PBEsol gives LaZnAs2 (lanthanum zinc arsenide) (space group P4/nmm) an E_form of -0.80 eV atom⁻¹. r2SCAN predicts that the (100) surface plane of BeAg2SnS4 (beryllium silver tin sulfide) (space group I-42m) (slab thickness = 5.2 Å) has a surface energy per unit area of 0.69 J/m². PBEsol gives intermetallic Zr5Cu2Al (space group I4/mmm) an E_form of -0.22 eV atom⁻¹. r2SCAN predicts that chalcopyrite CdGeP2 (space group I-42d) has a bulk modulus of 74 GPa. r2SCAN gives BiSrO2Br(010) surface (space group P2_1/m) (slab thickness = 6.4 Å) (remark: doubtful: the cell's symmetry or starting geometry may have kept it from a lower structure) an ionisation energy of 5.38 eV. r2SCAN gives the (100) surface of In4GaAs5 (space group I-4m2) (8.5 Å film) a surface energy per unit area of 0.58 J/m². HSE06 predicts that PtNiPb2O6 (platinum nickel lead oxide) (space group R3) (remark: not the ground state) has a DOS near EF (about ±0.4 eV) of 0.068 states/eV per atom, a spin polarisation in the vicinity of the Fermi level of -5.34 % and a largest local magnetic moment (spin contribution) of 1.734 Bohr magnetons. MS0 predicts that the (110) surface of Al2AsBi (space group I-42d) (8.5 Å film) has an ionisation energy of 5.02 eV. HSE06 predicts that Cs substituting for Ba in BaZnGa (space group P63/mmc) (1 in 8) has a substitution energy of 1.80 eV. r2SCAN gives the (100) surface plane of LaPdSb2 (lanthanum palladium antimonide) (space group P4/nmm) (slab thickness = 6.7 Å) a surface energy per unit area of 0.88 J/m². r2SCAN gives intermetallic IrRhZnSn(110) surface (space group F-43m) (slab thickness = 11.0 Å) an avg. NN distance rNN of 2.635 angstrom, a height difference between the highest and lowest nuclei in the film of 9.230 angstrom and a min. internuclear distance of 2.552 angstrom. r2SCAN predicts that PdAg2GaF6 (space group P-1) (remark: doubtful: the average over energy may be far from the value at the Fermi level itself, and can even change the other way) has a DOS near EF (about ±0.4 eV) of 0.271 states/eV per atom. SevenNet-0 (machine-learned potential) predicts that the C_N defect (next to 2 In, 2 Sc and 2 Y) in YSc4In3N8 (yttrium scandium indium nitride) (space group C2/m) (substitution level 1/16) has a substitution energy of 2.43 eV. PBEsol+DMFT gives the neutral V_O defect (site 2 of 4) in MnBa2As2O8 (space group P-1) (supercell size: 26 atoms) a largest long-lived d-shell local moment in the paramagnetic state of 4.849 Bohr magnetons and a largest equal-time local magnetic moment of any d shell of 4.864 Bohr magnetons. vdW-DF3-opt2 predicts that a neutral Hf vacancy in HfTi3P2 (space group I4mm) (30-atom cell) has a DOS near EF (about ±0.4 eV) of 0.720 states/eV per atom. r2SCAN predicts that intermetallic SrMg6Al2 (space group P4/mmm) has a DOS near EF (about ±0.4 eV) of 0.372 states/eV per atom.